Formula & Space group & Theory & Highest zone-centre vibration of the computed cell [cm⁻¹] \\
\hline
MgZnSiGeO$_{6}$ & Cm, monoclinic & DFT (PBEsol) & 749.8 \\